First-principles data

| compound | space group | case | method | calculated bandgap [eV] |
|---|---|---|---|---|
| As2 Ba5 O1 Se1 | P4/mmm | using the Ba5Sb2OSe cell parameters | HSE06 | 1.32 |